First-principles data

Formula & Case & Method & Remark & Result \\
\hline
amorphous SnO2 & substitutional Cu impurity at the Sn site & HSE06 & this method missed its lab check; a learned potential made the glass; only 3 of 6 sites gave a value; often inside a band & standard deviation over sites of the vertical level above valence band (charge -3 to -2) 0.10 eV \\
amorphous Si4N2O5 & substitutional Bi impurity at the Si site & HSE06 & this method missed its lab check in oxides; a learned potential made the glass; HSE06 spreads holes too much in silica; only 3 of 6 sites gave a value & standard deviation over sites of the vertical level above valence band (charge -1 to -2) 1.14 eV \\
amorphous Sc2O3 & F at an interstitial site & HSE06 & this method missed its lab check; a learned potential made the glass & standard deviation over sites of the vertical level above valence band (charge 0 to -1) 0.25 eV \\
amorphous AlN & substitutional Ge impurity at the Al site & HSE06 & this method missed its lab check in oxides; a learned potential made the glass & standard deviation over sites of the vertical level above valence band (charge 0 to +1) 0.52 eV; standard deviation over sites of the vertical level above valence band (charge 0 to -1) 0.56 eV; standard deviation over sites of the vertical level above valence band (charge -1 to 0) 0.43 eV \\